Simulation summary

Nb₄Mn (#87); BEEF-vdW; wavenumber of the lowest-lying optical phonon at the Brillouin zone centre (negative if imaginary): 153.5 cm⁻¹
ordered Cs₀.₅K₀.₅LiO (#8); r2SCAN; wavenumber of the lowest-lying optical phonon at the Brillouin zone centre (negative if imaginary): 45.80 cm⁻¹
VCo₃Si₄ (#146); r2SCAN; wavenumber of the lowest-lying optical phonon at the Brillouin zone centre (negative if imaginary): 140.7 cm⁻¹
tetragonal Ag₂CdI₄ (#121), (100) biaxial strain, ε = +1.2%; PBEsol; wavenumber of the lowest-lying optical phonon at the Brillouin zone centre (negative if imaginary): 31.09 cm⁻¹; average high-frequency dielectric constant: 5.042; orientationally averaged refractive index in the long-wavelength limit: 2.245
AgCu₅ (#123), uniaxial [110] strain of +0.75%; r2SCAN; wavenumber of the lowest-lying optical phonon at the Brillouin zone centre (negative if imaginary): 80.18 cm⁻¹
ordered Si₀.₅Sn₀.₅ (#186), (0001) biaxial strain, ε = +1%; r2SCAN; wavenumber of the lowest-lying optical phonon at the Brillouin zone centre (negative if imaginary): 30.39 cm⁻¹
CaGa₂Se₂Te₂ (#5); PET-OMAD-S (machine-learned potential); wavenumber of the lowest-lying optical phonon at the Brillouin zone centre (negative if imaginary): 55.41 cm⁻¹
Ti₂SnN (#166); LDA; wavenumber of the lowest-lying optical phonon at the Brillouin zone centre (negative if imaginary): 103.2 cm⁻¹
Sc2ZnSnO6 (R3), +1% uniaxial strain along [0001]; PBEsol; wavenumber of the lowest-lying optical phonon at the Brillouin zone centre (negative if imaginary): 105.4 cm⁻¹; average high-frequency dielectric constant: 4.751; orientationally averaged refractive index in the long-wavelength limit: 2.180; optical birefringence (extraordinary minus ordinary): -0.047
Ti₄CuAg (#65); SevenNet-0 (machine-learned potential); wavenumber of the lowest-lying optical phonon at the Brillouin zone centre (negative if imaginary): 112.9 cm⁻¹
MgPd2Zn3 (P6/mmm); HISS; wavenumber of the lowest-lying optical phonon at the Brillouin zone centre (negative if imaginary): 34.45 cm⁻¹
YAsO3 (R3m); PBEsol; wavenumber of the lowest-lying optical phonon at the Brillouin zone centre (negative if imaginary): 131.0 cm⁻¹; average high-frequency dielectric constant: 3.491; orientationally averaged refractive index in the long-wavelength limit: 1.869; optical birefringence (extraordinary minus ordinary): -0.090